First-principles data

[RPBE ΔSCF on r2SCAN+rVV10 geometries] bare Co(0001), Ta atom (bonded to 5 Cl, and to 3 Co of the surface) of intact adsorbed TaCl5, coverage 1.19 per nm² (remark: its lab check passed, but had no case like this; its calibration, in a metal, may not carry over; about the mean of a spin-split line; less sure for a transition metal in a compound): core-level Ta 4f7/2 binding energy (from the Fermi level, calibrated to one measured line) = 23.91 eV